r2SCAN+rVV10 run on SrPbSe2 (R-3m) finished: shear modulus = 29 GPa, Young modulus = 73 GPa
DFT-LDA run on HgSc2Hf2N3 (P6_3/mmc) finished: shear modulus = 113 GPa, Young modulus = 285 GPa
r2SCAN meta-GGA run on Mn3Co2As5 (P6_3/mmc) finished: shear modulus = 55 GPa, Young modulus = 140 GPa
r2SCAN+D4 run on LiPt4Te4 (P-3m1) finished: shear modulus = 25 GPa, Young modulus = 66 GPa
r2SCAN+rVV10 run on La2Se3 (Pnma) finished: shear modulus = 32 GPa, Young modulus = 82 GPa
r2SCAN meta-GGA run on HfPt3Ag2 (P4mm) finished: shear modulus = 76 GPa, Young modulus = 201 GPa
r2SCAN+rVV10 run on SrPdAs (P6_3/mmc) finished: shear modulus = 33 GPa, Young modulus = 85 GPa
DFT (PBEsol) run on Ti10Ga3PbSnC6 (P3m1) finished: shear modulus = 105 GPa, Young modulus = 252 GPa
DFT (PBEsol) run on Hf4N5H2 (P-3m1) finished: shear modulus = 78 GPa, Young modulus = 189 GPa
r2SCAN meta-GGA run on RbTa8C4Se8 (P-3m1) finished: shear modulus = 24 GPa, Young modulus = 61 GPa
r2SCAN meta-GGA run on K5Na24 (I-43m) finished: shear modulus = 2 GPa, Young modulus = 7 GPa
r2SCAN meta-GGA run on RhSnCl5 (P2_1) finished: shear modulus = 4 GPa, Young modulus = 10 GPa
r2SCAN meta-GGA run on NiP3 (Im-3) finished: shear modulus = 84 GPa, Young modulus = 206 GPa
r2SCAN meta-GGA run on Ti3TaO3N (Amm2) finished: shear modulus = 156 GPa, Young modulus = 386 GPa
r2SCAN+U run on KLiCa2Mn2V4(PO4)6 (P1) finished: shear modulus = 46 GPa, Young modulus = 120 GPa
r2SCAN meta-GGA run on Al5GeP4 (R3m) finished: shear modulus = 37 GPa, Young modulus = 96 GPa
r2SCAN meta-GGA run on Hf5AgSn3 (P63/mcm) finished: shear modulus = 60 GPa, Young modulus = 155 GPa
r2SCAN meta-GGA run on Ta14O17 (I4/mmm) finished: shear modulus = 80 GPa, Young modulus = 208 GPa
r2SCAN meta-GGA run on Rb3MnRh2Sn4O14 (P-1) finished: shear modulus = 28 GPa, Young modulus = 74 GPa
r2SCAN meta-GGA run on LaAuSn (F-43m) finished: shear modulus = 30 GPa, Young modulus = 80 GPa
r2SCAN meta-GGA run on Cd2Rh2O7 (Fd-3m) finished: shear modulus = 83 GPa, Young modulus = 215 GPa
r2SCAN meta-GGA run on BaBiO3 (R3) finished: shear modulus = 22 GPa, Young modulus = 61 GPa
r2SCAN meta-GGA run on MoGaB (Cmcm) finished: shear modulus = 133 GPa, Young modulus = 333 GPa
r2SCAN meta-GGA run on Cu5TeS3 (R3m) finished: shear modulus = 25 GPa, Young modulus = 68 GPa
r2SCAN meta-GGA run on Mo2Si (I4/mcm) finished: shear modulus = 129 GPa, Young modulus = 333 GPa
r2SCAN meta-GGA run on Ca4Bi2O (Pnma) finished: shear modulus = 23 GPa, Young modulus = 58 GPa
r2SCAN+rVV10 run on NaCa3AlAs2Se2 (P2_1/c) finished: shear modulus = 34 GPa, Young modulus = 83 GPa
r2SCAN meta-GGA run on Nb8Mo2Co2Pt3 (Pm) finished: shear modulus = 99 GPa, Young modulus = 258 GPa
r2SCAN meta-GGA run on Zr4TiN5 (I4/m) finished: shear modulus = 159 GPa, Young modulus = 396 GPa
r2SCAN+rVV10 run on GaTi4Ge2SbO16 (Pmma) finished: shear modulus = 109 GPa, Young modulus = 280 GPa
r2SCAN meta-GGA run on KMnS2 (I-42d) finished: shear modulus = 15 GPa, Young modulus = 40 GPa
r2SCAN meta-GGA run on Hf3Tl2B4 (P-6m2) finished: shear modulus = 77 GPa, Young modulus = 196 GPa